{"formula": "HfZrO₄", "sg": "No. 7", "xc": "an optimally tuned hybrid (PBE-based)", "tuned fraction of short-range exact exchange [%]": 24.9, "Wannier function spread (tuning orbital) [Å²]": 1.09}